First-principles data

Calculations on a neutral F interstitial in LuF3 in Pm-3m (32-atom cell) with hybrid DFT (HSE06) yield a computed width of the largest electronic gap close to E_F of 5.224 eV, a computed gap between the highest occupied and lowest unoccupied levels of 3.717 eV, a net spin magnetization integrated over the cell of 1 μ_B and a largest local magnetic moment (spin contribution) of 0.494 μ_B.
With vdW-DF-C09, we obtain for lithium on the mercury site (next to 4 Te) in Hg2ZnSTe2 in P3m1 (substitution level 1/8) (remark: doubtful) a net spin magnetization integrated over the cell of 0.004 μ_B and a largest local magnetic moment (spin contribution) of 0.001 μ_B.
With hybrid DFT (HSE06), we obtain for the (110) surface of TaNbSi in Fmmm (6.6 Å film) (remark: doubtful: it includes the strain energy of another functional's geometry) a γ_surf of 2.68 J/m2.
With PBEsol+SOC, we obtain for Sc2Ir6B in Fm-3m a near-Fermi-level density of states (DOS, window half-width ≈ 0.4 eV) of 0.583 states/eV per atom.
Calculations on the (110) surface of MnAlSi in I4mm (8.5 Å film) with rVV10 yield a γ_surf of 1.94 J/m2.
Calculations on the (0001) surface plane of SnTe2 in P-3m1 (film thickness 5.7 Å) with HISS (remark: doubtful) yield a computed band gap of 0.54 eV.
Calculations on Ba4Mo2S7O in C2/m with DFT (r2SCAN) yield a density ρ of 4.895 g/cc, an average nearest-neighbor distance ⟨d_NN⟩ of 2.566 angstrom, an a-axis lattice constant of 6.448 angstrom, a lattice parameter b of 16.08 angstrom, a c-axis lattice parameter of 6.444 angstrom and a lattice angle β of the conventional cell of 94.48 °.
With hybrid DFT (HSE06), we obtain for neutral antisite platinum on the hafnium sublattice (site 1 of 2) in a sheet of Hf3PtS8 (36 atoms per supercell) a computed width of the largest electronic gap close to E_F of 2.134 eV and a computed gap between the highest occupied and lowest unoccupied levels of 2.134 eV.
Calculations on a 2D form of Zr2S3Se in Pmn2_1 (layer count 4) with HSE06+D3 yield an energy of cleavage of 0.24 J/m2.
Calculations on nitrogen on the oxygen site in CdO in Fm-3m (substitution level 1/16) with MS-PBEl (remark: doubtful: it includes the strain energy of another functional's geometry) yield a substitution energy of 4.67 eV.
Calculations on scandium on the yttrium site in YRhSb in F-43m (substitution level 1/8) with DFT (PBEsol) yield a substitution energy of 0.05 eV.
With DFT (r2SCAN), we obtain for the (11-20) surface plane of Cs5CuSb2 in R-3m (film thickness 9.5 Å) an average nearest-neighbor distance ⟨d_NN⟩ of 3.191 angstrom, a film thickness (nucleus to nucleus) of 7.407 angstrom and a separation of the closest pair of atoms of 2.497 angstrom.
Calculations on a sheet of ZrW2O8 with hybrid DFT (HSE06) yield a computed width of the largest electronic gap close to E_F of 5.202 eV and a computed gap between the highest occupied and lowest unoccupied levels of 5.202 eV.
Calculations on the (110) surface plane of AgAt in F-43m (film thickness 7.0 Å) with DFT (PBEsol) yield an ionization potential (IP) of 5.20 eV.
With DFT (r2SCAN), we obtain for neutral antisite nickel on the yttrium sublattice in YNi2Ga in P6_3/mmc (32 atoms per supercell) a near-Fermi-level density of states (DOS, window half-width ≈ 0.4 eV) of 0.639 states/eV per atom.
Calculations on tantalum on the zirconium site in FeB-type ZrGe (substitution level 1/16) with r2SCAN+SOC (remark: doubtful: it includes the strain energy of another functional's geometry) yield a substitution energy of 1.72 eV.
With rVV10, we obtain for a 2D form of YCuMnTe3 in Cmcm (layer count 2) (remark: doubtful) a work function of 4.59 eV.
Calculations on the (100) surface plane of Cu2GeSTe2 in Imm2 (film thickness 8.3 Å) with DFT (r2SCAN) yield an average nearest-neighbor distance ⟨d_NN⟩ of 2.331 angstrom, a film thickness (nucleus to nucleus) of 6.429 angstrom and a separation of the closest pair of atoms of 2.188 angstrom.
With DFT (r2SCAN), we obtain for copper on the calcium site in CaMnF6 in R-3 (substitution level 1/4) a largest local magnetic moment (spin contribution) of 2.563 μ_B.
With r2SCAN+D3(BJ)-ATM, we obtain for Rh2Ga2Ge in P-3m1 a mean atomic volume of 15.4 A^3/atom.
With HISS, we obtain for the (100) surface plane of AgCd2AlSe4 in I-42m (film thickness 12.0 Å) a computed minimum direct band gap of 2.331 eV.
Calculations on Cs4SSe in R-3m with HISS yield a computed width of the largest electronic gap close to E_F of 3.015 eV and a computed gap between the highest occupied and lowest unoccupied levels of 3.015 eV.
Calculations on Hf2Ni4ZnIn in P-3m1 with DFT (r2SCAN) yield a mean atomic volume of 14.9 A^3/atom.
Calculations on tellurium on the chlorine site in Na3InCl6 in R-3 (substitution level 1/18) with DD-r2SCANH (remark: doubtful) yield a computed width of the largest electronic gap close to E_F of 3.355 eV.
Calculations on the (010) surface of Ga2Al3As4Sb in Imm2 (6.1 Å film) with hybrid DFT (HSE06) yield a computed band gap of 0.49 eV.
With hybrid DFT (HSE06), we obtain for iodine on the selenium site in CdZn4S4Se in I-4m2 (substitution level 1/5) a computed width of the largest electronic gap close to E_F of 2.612 eV and a computed gap between the highest occupied and lowest unoccupied levels of 0.000 eV.
With PET-MAD-S 1.6 (machine-learned potential), we obtain for the (11-20) surface plane of La2PtPd in R-3m (film thickness 8.4 Å) a γ_surf of 1.04 J/m2.
With SCAN+rVV10, we obtain for yttrium on the barium site in BaSc2ZrO6 in Pmn2_1 (substitution level 1/4) a net spin magnetization integrated over the cell of 1 μ_B and a largest local magnetic moment (spin contribution) of 0.362 μ_B.
Calculations on Ti2Cr2Al7Ga5 in I-42m with TM yield a near-Fermi-level density of states (DOS, window half-width ≈ 0.4 eV) of 0.403 states/eV per atom, a degree of spin polarisation around E_F of -7.16 % and a largest local magnetic moment (spin contribution) of 2.216 μ_B.
With WC, we obtain for the (010) surface of Ba3Ga2Ge2 in Immm (10.0 Å film) a work function of 1.30 eV.
With BEEF-vdW, we obtain for the (110) surface plane of Zr2VN2 in C2/m (film thickness 16.4 Å) (remark: doubtful: it includes the strain energy of another functional's geometry) a γ_surf of 2.60 J/m2.
With rVV10, we obtain for a 2D form of YBr3 in R-3 (layer count 2) an electron affinity of 3.69 eV.